Calculated properties

formula & space group & case & method & remark & energy of formation [eV] \\
\hline
Au₂In₂SnBi & R3m, no. 160 & neutral In-on-Au antisite (next to 1 Bi, 6 In and 1 Sn), 24-atom cell, from the pure elements & LDA & doubtful: it includes the strain energy of another functional's geometry & 0.61 \\
ZnGa3Al12 & P4/mmm & neutral Al vacancy (site 1 of 5), 32-atom cell, from the pure elements & r²SCAN & doubtful & 0.33 \\